First-principles data

Q: What does PET-OMATPES (a learned potential that was trained on r²SCAN), at its own relaxed structure and not DFT's give for 1T-VCl2?
A: The formation energy from the elements is -1.69 eV/atom.
In experiments on it, the formation enthalpy is -452 kJ/mol (298 K).

Task: estimate the B3LYP result for cubic Hf3N4 [I-43d].
Answer: formation energy from the elements -1.60 eV/atom